Relaxed structures from a DFT study of P on Se's site beside P on Se's site in the same plane in free-standing monolayer 2H-WSe2

They can include metastable forms and reference structures, such as a clean host or a free molecule. Learned potentials proposed many of the starting structures, and made any amorphous part.

A slab (P2Se70W36), relaxed in rev-vdW-DF2:
108
Lattice="19.8263 0 0 -9.9132 17.1701 0 0 0 19" pbc="T T F"
Se 0.003 1.909 7.793
Se 3.327 1.896 7.815
Se 6.618 1.907 7.838
Se 9.911 1.908 7.839
Se 13.206 1.902 7.84
Se 16.501 1.896 7.829
Se -1.65 4.771 7.792
Se 1.648 4.767 7.84
Se 4.959 4.772 7.841
Se 8.262 4.772 7.844
Se 11.56 4.768 7.842
Se 14.858 4.758 7.833
Se -3.302 7.647 7.829
Se 3.308 7.632 7.84
Se 6.609 7.631 7.845
Se 9.913 7.632 7.846
Se 13.22 7.629 7.84
Se 0.001 7.656 7.813
Se -4.956 10.501 7.832
Se -1.651 10.506 7.83
Se 1.656 10.501 7.837
Se 4.959 10.492 7.844
Se 8.261 10.492 7.846
Se 11.564 10.493 7.844
Se -6.601 13.351 7.833
Se -3.3 13.357 7.834
Se 0.002 13.359 7.835
Se 3.304 13.353 7.839
Se 6.605 13.351 7.843
Se 9.912 13.358 7.841
Se -8.245 16.21 7.831
Se -4.944 16.211 7.831
Se -1.647 16.216 7.836
Se 1.648 16.214 7.838
Se 4.945 16.209 7.84
Se 8.246 16.212 7.835
W 0.007 0.024 9.5
W 3.319 -0.001 9.507
W 9.912 0 9.521
W 1.671 2.828 9.504
W 4.96 2.86 9.513
W 8.263 2.862 9.523
W 11.559 2.86 9.523
W 14.855 2.859 9.516
W 18.157 2.853 9.528
W -3.281 5.716 9.498
W 3.293 5.717 9.514
W 6.608 5.723 9.525
W 9.914 5.724 9.527
W 13.217 5.718 9.519
W -0.019 5.757 9.502
W -4.957 8.599 9.514
W -1.646 8.598 9.506
W 1.652 8.588 9.512
W 4.956 8.585 9.525
W 8.26 8.584 9.528
W 11.569 8.583 9.524
W -6.604 11.449 9.521
W 3.305 11.448 9.522
W 6.609 11.447 9.527
W -3.304 11.451 9.515
W 0 11.454 9.517
W 9.913 11.452 9.524
W -8.25 14.301 9.515
W -4.953 14.307 9.516
W -1.649 14.31 9.518
W 1.651 14.308 9.521
W 4.952 14.304 9.523
W 8.256 14.31 9.521
W -3.298 17.167 9.517
W 3.295 17.165 9.523
W 6.599 17.158 9.517
P 0.007 1.907 10.973
P -1.65 4.776 10.972
Se 3.315 1.897 11.198
Se 6.608 1.905 11.199
Se 9.91 1.906 11.205
Se 13.209 1.902 11.203
Se 16.503 1.897 11.194
Se 1.616 4.749 11.181
Se 4.948 4.764 11.198
Se 8.26 4.768 11.207
Se 11.567 4.768 11.206
Se 14.884 4.763 11.192
Se -3.294 7.634 11.18
Se -0.004 7.645 11.197
Se 3.294 7.627 11.197
Se 6.606 7.63 11.208
Se 9.916 7.632 11.207
Se 13.228 7.63 11.2
Se -4.952 10.497 11.203
Se -1.65 10.498 11.195
Se 1.649 10.493 11.198
Se 4.954 10.492 11.207
Se 8.263 10.495 11.207
Se 11.569 10.495 11.201
Se -6.602 13.356 11.203
Se -3.301 13.356 11.198
Se 0 13.356 11.202
Se 3.301 13.353 11.205
Se 6.608 13.357 11.206
Se 9.918 13.364 11.201
Se -8.252 16.223 11.182
Se -4.951 16.215 11.196
Se -1.651 16.215 11.202
Se 1.646 16.213 11.205
Se 4.947 16.211 11.204
Se 8.262 16.232 11.193

A slab (P2Se70W36, charge -1, net moment 1 μB), relaxed in rev-vdW-DF2:
108
Lattice="19.8263 0 0 -9.9132 17.1701 0 0 0 19" pbc="T T F"
Se 0.008 1.907 7.78
Se 3.32 1.897 7.828
Se 13.208 1.901 7.85
Se 16.507 1.901 7.838
Se -1.65 4.778 7.781
Se 1.651 4.77 7.834
Se 14.861 4.76 7.837
Se -3.3 7.647 7.835
Se 0 7.652 7.827
Se -4.955 10.498 7.848
Se -1.65 10.506 7.845
Se -6.602 13.352 7.849
Se -8.245 16.211 7.833
Se -4.945 16.211 7.843
Se 4.946 16.211 7.849
Se 8.247 16.217 7.838
Se 6.614 1.905 7.852
Se 9.911 1.907 7.857
Se 4.957 4.768 7.851
Se 8.259 4.769 7.86
Se 11.562 4.766 7.857
Se 3.305 7.633 7.852
Se 6.607 7.631 7.861
Se 9.911 7.63 7.86
Se 13.218 7.629 7.852
Se 1.654 10.5 7.853
Se 4.957 10.493 7.86
Se 8.26 10.493 7.861
Se 11.566 10.493 7.858
Se -3.3 13.357 7.852
Se 0.002 13.358 7.854
Se 3.303 13.353 7.858
Se 6.606 13.354 7.857
Se 9.913 13.357 7.851
Se -1.648 16.216 7.855
Se 1.649 16.214 7.857
W 0.007 0.028 9.497
W 9.912 -0.001 9.538
W 1.644 2.835 9.499
W -1.634 2.873 9.508
W 4.955 2.856 9.525
W 8.26 2.859 9.538
W 11.563 2.857 9.537
W 14.86 2.86 9.522
W -3.28 5.714 9.498
W -0.027 5.732 9.499
W 3.294 5.717 9.521
W 6.603 5.72 9.538
W 9.912 5.721 9.54
W 13.223 5.718 9.528
W -4.953 8.589 9.524
W -1.647 8.596 9.517
W 1.649 8.587 9.525
W 4.952 8.585 9.539
W 8.26 8.585 9.542
W 11.567 8.583 9.536
W -6.603 11.448 9.533
W -3.302 11.45 9.531
W 3.303 11.447 9.539
W 6.607 11.449 9.541
W 0 11.451 9.533
W 9.914 11.452 9.536
W -8.255 14.309 9.524
W -4.952 14.309 9.53
W -1.65 14.309 9.536
W 1.651 14.308 9.539
W 4.953 14.31 9.537
W 8.261 14.317 9.528
W -6.597 17.167 9.516
W -3.302 17.167 9.532
W 3.301 17.167 9.535
W 6.599 17.165 9.522
P 0 1.913 11.016
P -1.65 4.769 11.016
Se 3.287 1.903 11.197
Se 6.601 1.905 11.213
Se 9.912 1.907 11.22
Se 13.221 1.907 11.215
Se 16.537 1.919 11.188
Se 1.609 4.745 11.183
Se 4.939 4.761 11.208
Se 8.257 4.767 11.219
Se 11.574 4.768 11.215
Se 14.901 4.766 11.197
Se -3.29 7.616 11.19
Se -0.01 7.62 11.199
Se 3.29 7.62 11.209
Se 6.603 7.628 11.219
Se 9.916 7.631 11.219
Se 13.229 7.627 11.209
Se -4.951 10.489 11.212
Se -1.652 10.491 11.209
Se 1.647 10.488 11.214
Se 4.954 10.492 11.22
Se 8.263 10.497 11.219
Se 11.569 10.495 11.214
Se -6.608 13.36 11.211
Se -3.304 13.355 11.214
Se -0.001 13.354 11.218
Se 3.304 13.355 11.219
Se 6.614 13.365 11.215
Se 9.917 13.368 11.209
Se -8.266 16.237 11.19
Se -4.959 16.218 11.21
Se -1.654 16.216 11.218
Se 1.651 16.216 11.219
Se 4.958 16.22 11.215
Se 8.273 16.247 11.195

A slab (P2Se70W36, charge -2), relaxed in rev-vdW-DF2:
108
Lattice="19.8263 0 0 -9.9132 17.1701 0 0 0 19" pbc="T T F"
Se 0.012 1.905 7.761
Se 3.316 1.898 7.841
Se 16.511 1.903 7.828
Se -1.649 4.781 7.763
Se 1.652 4.77 7.831
Se 14.865 4.764 7.841
Se -3.298 7.641 7.847
Se -0.001 7.647 7.84
Se -8.25 16.216 7.847
Se 8.253 16.217 7.844
Se 6.613 1.902 7.871
Se 9.911 1.904 7.877
Se 13.21 1.901 7.859
Se 4.957 4.766 7.862
Se 8.26 4.766 7.879
Se 11.563 4.764 7.871
Se 3.302 7.634 7.863
Se 6.607 7.631 7.88
Se 9.912 7.63 7.88
Se 13.219 7.631 7.868
Se -4.953 10.496 7.87
Se -1.651 10.503 7.864
Se 1.651 10.499 7.871
Se 4.954 10.495 7.879
Se 8.259 10.494 7.881
Se 11.568 10.494 7.878
Se -6.603 13.355 7.871
Se -3.3 13.357 7.875
Se 0 13.358 7.877
Se 3.301 13.355 7.878
Se 6.604 13.356 7.872
Se 9.915 13.357 7.867
Se -4.947 16.211 7.862
Se -1.649 16.214 7.877
Se 1.648 16.214 7.876
Se 4.947 16.213 7.859
W 3.311 0.001 9.529
W 13.218 -0.001 9.547
W 16.518 0.008 9.521
W -0.001 0.051 9.5
W 1.618 2.835 9.495
W -1.614 2.883 9.469
W 4.951 2.857 9.538
W 14.874 2.859 9.52
W -3.265 5.697 9.5
W -0.04 5.709 9.496
W 3.294 5.717 9.529
W 13.226 5.717 9.538
W -4.948 8.582 9.54
W -1.647 8.589 9.53
W 1.645 8.583 9.538
W -8.259 14.317 9.54
W 8.262 14.319 9.538
W 9.913 -0.002 9.558
W 8.259 2.856 9.557
W 11.569 2.856 9.551
W 6.602 5.717 9.553
W 9.915 5.719 9.557
W 4.949 8.583 9.554
W 8.26 8.585 9.56
W 11.57 8.583 9.554
W -6.602 11.449 9.554
W -3.301 11.448 9.552
W -0.002 11.449 9.553
W 3.3 11.448 9.557
W 6.606 11.452 9.558
W 9.915 11.453 9.554
W -4.953 14.312 9.552
W -1.65 14.309 9.558
W 1.65 14.309 9.559
W 4.954 14.316 9.552
W -3.305 17.166 9.553
P -0.02 1.939 11.08
P -1.638 4.737 11.079
Se 3.26 1.915 11.201
Se 6.593 1.907 11.23
Se 9.917 1.908 11.236
Se 13.241 1.913 11.222
Se 16.584 1.946 11.18
Se 1.597 4.738 11.179
Se 4.93 4.761 11.22
Se 8.256 4.766 11.235
Se 11.582 4.766 11.229
Se 14.919 4.765 11.197
Se -3.282 7.588 11.2
Se -0.015 7.589 11.202
Se 3.285 7.613 11.22
Se 6.6 7.626 11.234
Se 9.918 7.629 11.235
Se 13.234 7.621 11.222
Se -4.949 10.482 11.23
Se -1.652 10.479 11.227
Se 1.645 10.48 11.231
Se 4.953 10.491 11.236
Se 8.262 10.499 11.235
Se 11.57 10.495 11.233
Se -6.613 13.366 11.229
Se -3.306 13.353 11.235
Se 0 13.352 11.239
Se 3.307 13.358 11.236
Se 6.616 13.372 11.229
Se 9.914 13.375 11.223
Se -4.968 16.223 11.228
Se -1.655 16.217 11.238
Se 1.658 16.22 11.236
Se 4.973 16.235 11.223
Se -8.287 16.258 11.2
Se 8.282 16.263 11.196
